DFT-r2SCAN gives an H atom (neighbours In at 1.79 Å (which has 5 O); nearest O at 2.74 and 2.76 Å) at an O vacancy holding two H (charge 0; as two H on metals; the missing O was bonded to 2 In, 1 Ga and 1 Zn; nearest metals Ga at 1.8 Å, In at 2.2 Å, In at 2.3 Å, Zn at 2.3 Å and In at 3.6 Å) in InGaZnO4 (amorphous, quench rate = 270 K/ps) (remark: such values missed their lab check, which had only other elements; a learned potential made the glass) a quadrupole coupling C_Q of ²H of 0.053 MHz and a field-gradient asymmetry η of 0.10.